Calculated properties

Formula & Symmetry & System & Theory & Result \\
\hline
Ru$_{2}$SiTi & Fm-3m & (110) facet & r2SCAN+rVV10 & E$_{surf}$ 3.02 J m⁻² \\
SiO2: α-quartz with 1 N and 3 O added, in charge state −1, structure 2f1f37 & - & - & our DFT code (PBEsol) & E − E$_{start}$ -1.97 eV \\
silicon containing 10^20.4 Ga atoms/cm³ and 10^20 Sn atoms/cm³ as grown in a 10^−3 bar hydrogen ambient at 1200 °C & - & - & VASP (PBEsol with hybrid band edges) & log10 of the hole concentration in cm⁻³ 20.40; acceptor ionization energy E$_{A}$ 0.0431 eV \\
Ir$_{3}$Se$_{2}$Te$_{6}$ & R-3 & - & r2SCAN & largest atomic magnetic moment 0.12 μB; magnetization 0.02 T; absolute DOS spin polarization at E$_{F}$ 46 % \\
lucabindiite (As$_{4}$ClKO$_{6}$) & - & - & vdW-DF3-opt2 & net magnetization 0.00 Bohr magnetons per atom \\
LuS$_{2}$Tl & P6$_{3}$/mmc & - & r2SCAN+rVV10 & volume 24.5 A^3/atom \\
Cu$_{7}$La$_{4}$O$_{21}$Sr$_{3}$ & R3 & - & r2SCAN & net magnetization 0.00 Bohr magnetons per atom \\
I$_{6}$PbTh & P2$_{1}$/m & Tl on the Pb site (TlPb) & r2SCAN+rVV10, against HSE06's band edges & donor energy level below the bottom of the conduction band 3.01 eV; defect acceptor level above the valence band edge 0.65 eV; depth of the deepest CTL from the closest band edge 0.65 eV \\